| crystal | space group | case | functional | average DOS within approximately ±0.4 eV of the Fermi level [states/eV per atom] | spin polarization around the Fermi energy [%] | total magnetization of the cell [Bohr magnetons] | largest local spin magnetic moment μ_spin [Bohr magnetons] |
|---|---|---|---|---|---|---|---|
| rhombohedral ZrTi4N2 | R-3m | Fe_Ti (site 2 of 2), on 1 of 16 sublattice sites | PBEsol | 0.885 | -2.87 | 0.638 | 1.156 |